[NEVPT2] Mg6Sn7O20 (P-1, no. 2): Ni(II) ³T2 crystal-field band energy = 0.90 eV, ³T1(F) crystal-field transition energy of divalent nickel = 1.53 eV, energy of the ³T_1(³P) absorption band of Ni²⁺ = 3.17 eV
[NEVPT2] ZnS2O7 (P21/c): Ni(II) ³T2 crystal-field band energy = 0.85 eV, ³T1(F) crystal-field transition energy of divalent nickel = 1.46 eV, energy of the ³T_1(³P) absorption band of Ni²⁺ = 3.14 eV
[NEVPT2] trirutile ZnTa2O6: Ni(II) ³T2 crystal-field band energy = 0.94 eV, ³T1(F) crystal-field transition energy of divalent nickel = 1.61 eV, energy of the ³T_1(³P) absorption band of Ni²⁺ = 3.25 eV
[NEVPT2] Zn5Ge4Ta2O18 (R-3, no. 148), ion: Ni2+, site: Zn: Ni(II) ³T2 crystal-field band energy = 0.80 eV, ³T1(F) crystal-field transition energy of divalent nickel = 1.38 eV, energy of the ³T_1(³P) absorption band of Ni²⁺ = 3.07 eV
[NEVPT2] ZnHfTeO6 (P312, no. 149): Ni(II) ³T2 crystal-field band energy = 0.66 eV, ³T1(F) crystal-field transition energy of divalent nickel = 1.13 eV, energy of the ³T_1(³P) absorption band of Ni²⁺ = 2.88 eV
[NEVPT2] ilmenite-type ZnTiO3 (R-3): Ni(II) ³T2 crystal-field band energy = 0.97 eV, ³T1(F) crystal-field transition energy of divalent nickel = 1.65 eV, energy of the ³T_1(³P) absorption band of Ni²⁺ = 3.27 eV
[NEVPT2] Mg2SiO4 (Cmc21, no. 36): Ni(II) ³T2 crystal-field band energy = 1.18 eV, ³T1(F) crystal-field transition energy of divalent nickel = 1.99 eV, energy of the ³T_1(³P) absorption band of Ni²⁺ = 3.55 eV
[NEVPT2] MgSiTeO6 (P312, no. 149): Ni(II) ³T2 crystal-field band energy = 0.75 eV, ³T1(F) crystal-field transition energy of divalent nickel = 1.28 eV, energy of the ³T_1(³P) absorption band of Ni²⁺ = 3.00 eV